PET-OMAD-S (machine-learned potential) gives a (010)-oriented Ca1 Hf1 Pt2 surface in Amm2 (d<sub>slab</sub> = 6.8 Å) a surface energy of 1.3 J/m2.